Simulation summary

Compound, Case, Theory, Remark, Orders of magnitude by which uptake on Cu(111) is faster than on SiO2 at 150 °C, Orders of magnitude by which uptake on Cu(111) is faster than on SiO2 at 250 °C, Orders of magnitude by which uptake on Cu(111) is faster than on SiO2 at 350 °C
clean Cu(111) compared with amorphous SiO2 with an OH density of 4.1 nm⁻², "initial uptake of Hf(NO3)4 after the inhibitor acetylacetone (enol) (100 Pa; a full layer wherever it stays), partial pressure of the precursor: 10 Pa", transition-state theory on rev-vdW-DF2//r2SCAN+rVV10 (no better than guessing on published processes), "this method missed its lab check on sticking probabilities; first steps on ideal surfaces, not a film's selectivity; one patch of a glass that a learned potential made; the slab has a lower form; this approach missed its lab check on selectivity; uptake on Cu(111) may be too high", 4.7, 5.0, 5.2